Simulation summary

According to vdW-DF-cx, the (100) surface of Ru3CoAl4 (I4/mmm) (8.3 Å film) has a DOS within ~0.2 eV of EF of 0.915 states/eV per atom.